Simulation summary

formula & space group & method & intensity reflection coefficient at 450 nm [%] & intensity reflection coefficient at 550 nm [%] & intensity reflection coefficient at 633 nm [%] & intensity reflection coefficient at 650 nm [%] \\
\hline
Ta4CTe5 & C2/m & DFT-r2SCAN & 37 & 42 & 41 & 41 \\
Ba$_{3}$Bi$_{2}$ZnO$_{9}$ & P$\bar{3}$m1 & DFT-r2SCAN & 16 & 16 & 16 & 16 \\
Sc$_{3}$Ni$_{2}$Zn$_{9}$ & Immm & DFT-r2SCAN & 52 & 54 & 61 & 63 \\
VW2Ir3 & Pmmm & DFT-r2SCAN & 60 & 58 & 56 & 56 \\
SrPtBi$_{3}$ & Pmn2$_{1}$ & r2SCAN+rVV10 & 52 & 51 & 50 & 51 \\
Mo$_{3}$B & Cmcm & DFT-r2SCAN & 56 & 58 & 60 & 60 \\
La$_{2}$ZrIr$_{4}$Ge$_{3}$ & P$\bar{4}$m2 & DFT-r2SCAN & 44 & 42 & 42 & 42 \\
YAu$_{5}$ & Cm & DFT-r2SCAN & 58 & 55 & 53 & 53 \\
Th$_{7}$Ni$_{3}$ & P6$_{3}$mc & DFT-r2SCAN & 67 & 71 & 73 & 73 \\
SbP$_{2}$ & C2/m & r2SCAN+rVV10 & 36 & 35 & 37 & 38 \\
Sc$_{6}$PdC$_{4}$ & Cmcm & DFT-r2SCAN & 42 & 49 & 48 & 47 \\
MnCrN$_{2}$ & I$\bar{4}$2d & DFT-r2SCAN & 47 & 50 & 47 & 46 \\